Simulation summary

We ran r²SCAN ΔSCF on r²SCAN+rVV10 geometries on a surface O atom (bonded to H and Si, and to Si of the adsorbate; donating an H bond to O; 0.3 Å below the adsorbate-free surface's top heavy atom) beside intact adsorbed SiH2 on low-cristobalite SiO2 (101) facet terminated by single silanols at 4.9/nm² (at a coverage of 0.61/nm²) (remark: its lab check passed, but had no case like this; at best metastable, as a reacted form is lower) and found that its O 1s BE (vs. E_vac of the adsorbate-free surface, one-point calibration to experiment) is 539.81 eV, its O 1s BE shift from the substrate signal is 1.84 eV, its O 1s XPS shift due to initial-state effects, measured from the substrate's own peak is 1.76 eV and its core-hole screening contribution to the O 1s BE shift relative to the substrate signal is 0.08 eV.
We ran RPBE ΔSCF on r²SCAN+rVV10 geometries on an O atom (bonded to C and Hf) of intact adsorbed Hf(OMe)4 on adsorbate-free Ru(0001) (at a coverage of 0.99/nm²) (remark: its lab check passed, but had no case like this; the hole is probably overscreened in this small cell) and found that its O 1s core-level binding energy relative to EF (calibrated against one experimental peak) is 531.32 eV.
When a surface O atom (bonded to Hf, and to Ti of the adsorbate; 0.2 Å above the adsorbate-free surface's top heavy atom) beside intact adsorbed TiCl4 on a-HfO2 with OH coverage of 6.7 nm⁻² (at a coverage of 0.84/nm²) is calculated with r²SCAN ΔSCF on r²SCAN+rVV10 geometries (remark: its lab check passed, but had no case like this; one small patch, and a learned potential made the glass; a bond of the surface opens), the O 1s BE (vs. E_vac of the adsorbate-free surface, one-point calibration to experiment) is 534.75 eV, the O 1s BE shift from the substrate signal is 0.40 eV, the O 1s XPS shift due to initial-state effects, measured from the substrate's own peak is 0.46 eV and the core-hole screening contribution to the O 1s BE shift relative to the substrate signal is -0.06 eV.
We ran PBEsol ΔSCF on r²SCAN+rVV10 geometries on an O atom (bonded to H and C, and to Zr of the surface) of intact adsorbed HCOOH on bare, unpassivated (-111) surface of the monoclinic polymorph of ZrO2 (at a coverage of 0.75/nm²) (remark: its lab check passed, but had no case like this; at best metastable, as a reacted form is lower) and found that its O 1s BE (vs. E_vac of the adsorbate-free surface, one-point calibration to experiment) is 538.53 eV and its O 1s BE shift from the substrate signal is 3.19 eV.
When an O atom (bonded to 1 Al at 1.87 Å and 3 Hf at 2.18 to 2.21 Å; bonded to the added Al; 4.4 Å into the monoclinic HfO2(010) from the electrode's outer plane) at Al on Hf's site (3.4 Å into the monoclinic HfO2(010) from the electrode's outer plane) in a stack of TiN(001)/monoclinic HfO2(010)/TiN(001) capacitor with excess oxygen (7.5 atoms/nm²) is calculated with r²SCAN ΔSCF (remark: atoms' shifts narrowly missed their lab check; one small model of the interface; the oxide's binding energies are probably too high), the O 1s core-level binding energy referenced to EF and calibrated against one experimental peak is 531.08 eV.
We ran RPBE ΔSCF on r²SCAN+rVV10 geometries on an O atom (bonded to C) of intact adsorbed CO on p(2×1)-O/Mo(110) (0.5 ML, threefold hollow) (at a coverage of 0.89/nm²) and found that its O 1s core-level binding energy relative to EF (calibrated against one experimental peak) is 531.34 eV.
When an O atom (bonded to C, and to Si of the surface; accepting an H bond from O) of intact adsorbed hexafluoroacetylacetone (enol) on bare NiSi(010), in the setting Pnma, whose b is the shortest axis (coverage 0.89 per nm²) is calculated with PBEsol ΔSCF on r²SCAN+rVV10 geometries (remark: its lab check passed, but had no case like this; the thin slab distorts; the surface is metastable, as it has a lower form), the O 1s core-level binding energy relative to EF (calibrated against one experimental peak) is 532.42 eV.
When a surface O atom (bonded to 3 Ir, and to Si of the adsorbate; 0.2 Å above the adsorbate-free surface's top heavy atom) beside reacted SiMe3Cl (split into C3H9Si (on O) and Cl (on Ir)) on Ir(111)-(2×2)-O (θ = 1/4, fcc sites) (at a coverage of 0.98/nm²) is calculated with PBEsol ΔSCF on r²SCAN+rVV10 geometries (remark: its lab check passed, but had no case like this; other products may be lower), the O 1s core-level binding energy relative to EF (calibrated against one experimental peak) is 530.85 eV.
When an O atom (bonded to C, and to Al of the surface) of intact adsorbed acetone on a-Al2O3 with OH coverage of 7.2 nm⁻² (at a coverage of 0.90/nm²) is calculated with HSE06 ΔSCF on r²SCAN+rVV10 geometries (remark: one small patch, and a learned potential made the glass; the surface is metastable, as it has a lower form; less sure, as electrons probably drifted into a level that the hole pulls down), the O 1s BE (vs. E_vac of the adsorbate-free surface, one-point calibration to experiment) is 538.70 eV and the O 1s BE shift from the substrate signal is 2.71 eV.
When an O atom (bonded to C, and to Ru of the surface; one of 3 alike) of intact adsorbed tricarbonyl(1,3-cyclohexadiene)ruthenium on bare RuAl(110) surface (at a coverage of 1.00/nm²) is calculated with PBEsol ΔSCF on r²SCAN+rVV10 geometries (remark: its lab check passed, but had no case like this), the O 1s core-level binding energy relative to EF (calibrated against one experimental peak) is 531.10 eV.
When a surface O atom (bonded to 3 In; level with the surface's top heavy atom; one of 3 alike) of (111)-oriented bixbyite In2O3 with a bare surface is calculated with HSE06 ΔSCF on r²SCAN+rVV10 geometries, the O 1s ionization potential (IP, relative to vacuum, aligned to one experimental line) is 534.05 eV and the O 1s BE shift from the substrate signal is -0.85 eV.
When a surface O atom (bonded to 5 Mg, and to Al of the adsorbate; 0.2 Å above the adsorbate-free surface's top heavy atom) beside intact adsorbed AlMe3 on bare MgO(100) (coverage 0.71 per nm²) is calculated with PBEsol ΔSCF on r²SCAN+rVV10 geometries (remark: its lab check passed, but had no case like this), the O 1s BE (vs. E_vac of the adsorbate-free surface, one-point calibration to experiment) is 534.86 eV and the O 1s BE shift from the substrate signal is 0.82 eV.
When a surface O atom (bonded to H and Ti, and to In of the adsorbate; donating an H bond to O; level with the adsorbate-free surface's top heavy atom) beside the adsorbed product of the step O-H* + InMe3 → O-InMe2* + CH4 on hydroxyl-covered anatase TiO2(001) with a terminal OH density of 4.7 × 10¹⁴ cm⁻² (at a coverage of 0.78/nm²) is calculated with r²SCAN ΔSCF on r²SCAN+rVV10 geometries (remark: its lab check passed, but had no case like this; the real surface's full reconstruction is left out; the product may have lower forms), the O 1s BE (vs. E_vac of the adsorbate-free surface, one-point calibration to experiment) is 536.65 eV, the O 1s BE shift from the substrate signal is 1.00 eV, the O 1s XPS shift due to initial-state effects, measured from the substrate's own peak is 0.08 eV and the core-hole screening contribution to the O 1s BE shift relative to the substrate signal is 0.92 eV.
We ran LAK ΔSCF on r²SCAN geometries on an O atom (bonded to 2 Hf at 2.03 to 2.16 Å and 2 W at 2.17 Å; 1.6 Å into the amorphous HfO2 from the electrode's outer plane) in a stack of amorphous HfO2 between W(110) electrodes (remark: atoms' shifts narrowly missed their lab check; one small model of the interface; the stack has a lower, rebuilt form; the oxide's binding energies are probably too high) and found that its O 1s core-level binding energy referenced to EF and calibrated against one experimental peak is 530.75 eV.
When a surface O atom (bonded to Ga, and to Mo of the adsorbate; 0.1 Å below the adsorbate-free surface's top heavy atom) beside the adsorbed product of the step O-H* + MoO2Cl2 → O-MoO2Cl* + HCl on GaAs(110) with one OH adsorbed at each top-layer Ga site and one H at each top-layer As site (at a coverage of 0.74/nm²) is calculated with HSE06 ΔSCF on r²SCAN+rVV10 geometries (remark: its lab check passed, but had no case like this; the surface is metastable, as it has a lower form; the product may have lower forms), the O 1s BE (vs. E_vac of the adsorbate-free surface, one-point calibration to experiment) is 536.07 eV.
We ran PBEsol ΔSCF on HSE06+D3(BJ) geometries on the mean line of the regular O atoms inside the amorphous Al2O3 in a stack of amorphous Al2O3 on monolayer MoS2 (remark: one small model of the interface) and found that its core-level O 1s binding energy (from the valence band maximum of monolayer MoS2, calibrated to one measured line) is 529.88 eV.
We ran HSE06 ΔSCF on r²SCAN+rVV10 geometries on a surface O atom (bonded to 4 Cu; 2.5 Å below the surface's top heavy atom; one of 4 alike) of bare Cu2O(111) surface (remark: its lab check passed, but had no case like this; another termination may be more stable; the surface is metastable, as it has a lower form) and found that its O 1s ionization potential (IP, relative to vacuum, aligned to one experimental line) is 535.51 eV and its O 1s BE shift from the substrate signal is -0.16 eV.
When an O atom (in O3Ru; bonded to Ru, and to 2 Si of the surface; one of 2 alike) of reacted RuO4 (split into O2Ru (on Si) and 2 × O (on Si)) on H-terminated Si(100)-(2×1) (one H per dimer atom) (at a coverage of 0.85/nm²) is calculated with r²SCAN ΔSCF on r²SCAN+rVV10 geometries (remark: its lab check passed, but had no case like this; other products may be lower), the O 1s BE (vs. E_vac of the adsorbate-free surface, one-point calibration to experiment) is 536.28 eV.
We ran PBEsol ΔSCF on r²SCAN+rVV10 geometries on an O atom (bonded to H and C, and to Ga of the surface; donating an H bond to O) of intact adsorbed iPrOH on a-InGaZnO4 with OH coverage of 6.9 nm⁻² (at a coverage of 0.86/nm²) (remark: its lab check passed, but had no case like this; one small patch, and a learned potential made the glass; the surface is metastable, as it has a lower form) and found that its O 1s BE (vs. E_vac of the adsorbate-free surface, one-point calibration to experiment) is 537.79 eV and its O 1s BE shift from the substrate signal is 3.15 eV.
We ran PBEsol ΔSCF on HSE06 geometries on the mean line of the regular O atoms inside the amorphous SiO2 in a stack of Hf0.5Zr0.5O2 on SiO2 (both amorphous) (remark: one small model of the interface; includes this model's interface dipole) and found that its XPS binding energy of O 1s from the valence-band edge of amorphous Hf0.5Zr0.5O2, with single-line calibration to experiment is 530.36 eV.
When an O atom (bonded to C and Hf; one of 4 alike) of gaseous tetraethoxohafnium (Hf(OEt)4) (isolated molecule) is calculated with PBEsol ΔSCF on r²SCAN+rVV10 geometries (remark: its lab check passed, but lacked some of these elements), the O 1s ionization potential (IP, relative to vacuum, aligned to one experimental line) is 536.68 eV and the O 1s chemical shift referenced to the oxygen atom bonded to 2 H in the free H2O molecule is -3.22 eV.
We ran r²SCAN ΔSCF on r²SCAN+rVV10 geometries on a surface O atom (bonded to 2 Ga, and to Ga of the adsorbate; 1.7 Å below the adsorbate-free surface's top heavy atom; one of 2 alike) beside the adsorbed product of the step (O)2GaEt* + H2O → (O)2Ga(OH)* + C2H6 (earlier: GaEt3 binds at O-H and loses Et as C2H6, then the grafted group loses Et as C2H6 to another O-H) on (010) β-Ga2O3 hydroxylated to 5.8 bridging and 5.8 terminal OH/nm² (at a coverage of 0.73/nm²) (remark: its lab check passed, but had no case like this; the product may have lower forms) and found that its O 1s BE (vs. E_vac of the adsorbate-free surface, one-point calibration to experiment) is 535.70 eV, its O 1s BE shift from the substrate signal is -0.04 eV, its O 1s XPS shift due to initial-state effects, measured from the substrate's own peak is -0.11 eV and its core-hole screening contribution to the O 1s BE shift relative to the substrate signal is 0.07 eV.
We ran PBEsol ΔSCF on r²SCAN+rVV10 geometries on an O atom (bonded to H and C; donating an H bond to O) of gaseous acetylacetone (enol) (Hacac) (isolated, in vacuum) and found that its O 1s ionization potential (IP, relative to vacuum, aligned to one experimental line) is 538.72 eV and its O 1s chemical shift referenced to the oxygen atom bonded to 2 H in the free H2O molecule is -1.18 eV.
When the mean line of the regular O atoms 3 to 5.5 Å from the metal in the amorphous Al2O3 in a stack of W(110)/a-Al2O3/W(110) is calculated with PBEsol ΔSCF on r²SCAN geometries (remark: one small model of the interface; the stack has a lower, rebuilt form; the oxide's binding energies are probably too high), the O 1s core-level binding energy referenced to EF and calibrated against one experimental peak is 532.00 eV.
When an O atom (in C4H12HfO4; bonded to C and Hf; accepting an H bond from N) of reacted Hf(OMe)4 (turned into C4H12FHfO4 (with F from the slab, on Si)) on β-Si3N4(0001) with 6.0 F and 6.0 NH per nm² (at a coverage of 0.67/nm²) is calculated with r²SCAN ΔSCF on r²SCAN+rVV10 geometries (remark: its lab check passed, but had no case like this; other products may be lower), the O 1s BE (vs. E_vac of the adsorbate-free surface, one-point calibration to experiment) is 536.55 eV.
We ran PBEsol ΔSCF on r²SCAN+rVV10 geometries on an O atom (in C5MoO5; bonded to C, and to W of the surface; one of 2 alike) of reacted Mo(CO)6 (split into C5MoO5 (on W) and CO (on W)) on adsorbate-free W(110) (at a coverage of 0.88/nm²) (remark: its lab check passed, but had no case like this; other products may be lower) and found that its O 1s core-level binding energy relative to EF (calibrated against one experimental peak) is 530.81 eV.
We ran PBEsol ΔSCF on r²SCAN+rVV10 geometries on an O atom (bonded to H and C) of intact adsorbed acetic acid on bare InP(110) (coverage 0.68 per nm²) (remark: its lab check passed, but had no case like this; less sure, as electrons probably drifted into a level that the hole pulls down) and found that its O 1s BE (vs. E_vac of the adsorbate-free surface, one-point calibration to experiment) is 538.69 eV.
We ran r²SCAN ΔSCF on r²SCAN+rVV10 geometries on a surface O atom (bonded to 3 Zn, and to Ga of the adsorbate; level with the adsorbate-free surface's top heavy atom) beside the adsorbed product of the step O-H* + GaMe3 → O-GaMe2* + CH4 on hydroxylated wurtzite ZnO(0001), with 5.6 bridging OH per nm² (coverage 0.92 per nm²) (remark: its lab check passed, but had no case like this; the slab has an unscreened polarization field; the slab's own field lowers the top's lines by roughly 0.2 eV against the substrate's; the product may have lower forms) and found that its O 1s BE (vs. E_vac of the adsorbate-free surface, one-point calibration to experiment) is 532.56 eV, its O 1s BE shift from the substrate signal is -0.72 eV and its O 1s XPS shift due to initial-state effects, measured from the substrate's own peak is -0.75 eV.
When an O atom (in C5CrO5; bonded to Cr, and to 2 Al and Ni of the surface) of reacted Cr(CO)6 (split into C5CrO5 (on Al and Ni) and CO (on Ni)) on bare NiAl(110) surface (at a coverage of 1.08/nm²) is calculated with PBEsol ΔSCF on r²SCAN+rVV10 geometries (remark: its lab check passed, but had no case like this; other products may be lower), the O 1s core-level binding energy relative to EF (calibrated against one experimental peak) is 530.26 eV.
We ran r²SCAN ΔSCF on r²SCAN+rVV10 geometries on an O atom (bonded to C) of gaseous propionic acid (EtCOOH) (isolated, in vacuum) and found that its O 1s ionization potential (IP, relative to vacuum, aligned to one experimental line) is 538.06 eV, its O 1s chemical shift referenced to the oxygen atom bonded to 2 H in the free H2O molecule is -1.84 eV, its O 1s BE shift, initial-state part (reference: O bonded to 2 H in gas-phase H2O) is -0.34 eV and its final-state effect on the O 1s core-electron binding energy shift from O bonded to 2 H in gaseous H2O is -1.50 eV.
We ran PBEsol ΔSCF on r²SCAN+rVV10 geometries on an O atom (in O2; bonded to O, and to Cu of the surface) of reacted O3 (split into O2 (on Cu) and O (on Cu)) on adsorbate-free Cu(111) (at a coverage of 1.14/nm²) (remark: other products may be lower) and found that its O 1s core-level binding energy relative to EF (calibrated against one experimental peak) is 530.15 eV.
We ran r²SCAN ΔSCF on r²SCAN+rVV10 geometries on an O atom (bonded to C, and to Si and Ti of the surface) of intact adsorbed HCOOH on bare (001) surface of C54-TiSi2 (at a coverage of 0.64/nm²) (remark: its lab check passed, but had no case like this; the thin slab distorts; the surface is metastable, as it has a lower form) and found that its O 1s core-level binding energy relative to EF (calibrated against one experimental peak) is 532.15 eV.